DFT results

Calculations on the point defect In_Sc (8-fold site) in Ge3Sc5 in P6_3/mcm, no. 193 (sublattice concentration 1/20) with hybrid DFT (HSE06) yield a mean density of states in a window of roughly ±0.4 eV centred on EF of 0.411 states/eV per atom.
Calculations on AsCuSr in P-6m2, no. 187 with DFT (LDA) yield a mean density of states in a window of roughly ±0.2 eV centred on EF of 0.239 states/eV per atom and a ⟨vF⟩ of 3.445 10⁵ m/s.
With DFT (r2SCAN), we obtain for Sn substituting for P in Cu3P in P63cm (1 in 6) a lattice constant a of 7.098 angstrom, a c-axis lattice parameter of 7.178 angstrom, an average of the 8 shortest interatomic distances from the doping site of 2.616 angstrom and a change in average atomic volume of 5.357 %.
Calculations on the (100) surface of CuTiW in P4/nmm, no. 129 (7.8 Å thin film) with vdW-DF yield a mean density of states in a window of roughly ±0.2 eV centred on EF of 0.985 states/eV per atom.
With hybrid DFT (HSE06), we obtain for the point defect Te_I (site 1 of 2) in I6KPb2Rb in R3, no. 146 (sublattice concentration 1/18) a substitutional energy of 1.98 eV.
With DFT (r2SCAN), we obtain for the point defect Ge_Co in gamma′-Co3Ti (sublattice concentration 1/24) (remark: doubtful: the cells may differ in a second way, such as a distortion that only some of them made, so their differences needn't come from the stated change) a mean density of states in a window of roughly ±0.4 eV centred on EF of 0.651 states/eV per atom, a spin polarisation in the vicinity of the Fermi level of -76.02 %, a total magnetic moment per cell of 18.33 Bohr magnetons and a maximum site-projected spin moment of 1.976 Bohr magnetons.
Calculations on the (001) surface of NpSi in Cmcm, no. 63 (17.0 Å thin film) with PBEsol+SOC (remark: doubtful: it includes the strain energy of another functional's geometry) yield an E_surf of 1.77 J m-2.
In experiments on undoped As2Te3 (C2/m), the band gap is 1.0 eV (298 K). With HSE06+D3(BJ), we obtain for Pb substituting for Te (3-fold site) in β-As2Te3 in R-3m (1 in 21) a calculated largest Eg near the Fermi energy of 0.291 eV and a calculated E_LUMO − E_HOMO of 0.000 eV.
Calculations on the (110) surface of anatase-type ZrO2 in I41/amd (5.7 Å film) with DFT (r2SCAN) yield a mean distance to the closest neighbouring atom of 1.969 angstrom, a separation of the film's two opposite outermost atomic planes of 4.599 angstrom and a shortest interatomic distance of 1.947 angstrom.
With DFT (PBEsol), we obtain for the (100) surface of MoNb7 in I4/mmm, no. 139 (9.2 Å thin film) a work function of 4.55 eV.
With r²SCAN+SOC, we obtain for the (11-20) surface of C2HfTi2 in R-3m, no. 166 (7.9 Å thin film) (remark: doubtful: it includes the strain energy of another functional's geometry) an E_surf of 2.93 J m-2.
With DFT (r2SCAN), we obtain for the (001) surface of Al4FeY in Pmma, no. 51 (6.7 Å thin film) a mean density of states in a window of roughly ±0.2 eV centred on EF of 0.757 states/eV per atom.